DFT results

At the HSE level, substitutional C at the S site in a freestanding 2H-MoS2 monolayer under a tensile biaxial strain of 2% (remark: not checked against measurements) shows a formation energy when neutral (from graphite and α-S) of 3.95 eV.